First-principles data

## (010)-oriented In3BAs2Sb2 surface (space group Cm, no. 8), d_slab = 6.3 Å
r2SCAN results
E_vac − E_CBM: 4.62 eV

## Fr2NaInF6 (space group Fm-3m), (110) surface, 6.4 Å film
HISS results
E_vac − E_CBM: 1.77 eV

## (100)-oriented hafnium germanate surface (space group P4/nbm, no. 125), d_slab = 12.7 Å
PBEsol results
E_vac − E_CBM: 3.98 eV

## (110)-oriented ordered Ba0.25Ca0.75Se surface (space group P4/mmm, no. 123), d_slab = 9.2 Å
PBEsol results
E_vac − E_CBM: 2.47 eV

## (101)-oriented Cu2BeI4 surface (space group I-42m, no. 121), d_slab = 15.8 Å
PBEsol results
E_vac − E_CBM: 2.69 eV

## (010)-oriented Cu2BaSb2Se6 surface (space group P-1, no. 2), d_slab = 20.4 Å
LDA results
E_vac − E_CBM: 4.75 eV

## (010)-oriented InTl4I5 surface (space group Immm, no. 71), d_slab = 13.7 Å
r2SCAN results
E_vac − E_CBM: 2.66 eV

## Ba2ZnNAs (space group P21/m), (010) surface, 8.3 Å film
HSE06 results
E_vac − E_CBM: 1.86 eV

## (110)-oriented strontium tungstate surface (space group Cmc21, no. 36), d_slab = 11.2 Å
PBEsol results
remark: doubtful: the cells may differ in a second way, such as a distortion that only some of them made, so their differences needn't come from the stated change
E_vac − E_CBM: 2.80 eV

## (001)-oriented PtGeTe surface (space group P213, no. 198), d_slab = 15.6 Å
HSE06 results
E_vac − E_CBM: 4.76 eV

## Cu2HgSiSe2Te2 (space group Fmm2), (110) surface, 5.9 Å film
r²SCAN+D3(BJ) results
E_vac − E_CBM: 5.06 eV

## (100)-oriented HgCsBrI2 surface (space group P21/m, no. 11), d_slab = 7.8 Å
HSE06 results
E_vac − E_CBM: 2.92 eV

## (010)-oriented VTiO4 surface (space group P21/m, no. 11), d_slab = 3.7 Å
r2SCAN results
E_vac − E_CBM: 4.76 eV

## magnesium telluride (space group R-3m, no. 166), two-dimensional crystal, 1 ML
r²SCAN+D4 results
E_vac − E_CBM: 2.80 eV

## (11-20)-oriented Pb2MgS2Se surface (space group P3m1, no. 156), d_slab = 8.1 Å
HSE06 results
E_vac − E_CBM: 2.94 eV

## ordered InSe0.75S0.25 (space group Pm, no. 6), two-dimensional crystal, 2-layer stack
LDA results
remark: doubtful
E_vac − E_CBM: 4.80 eV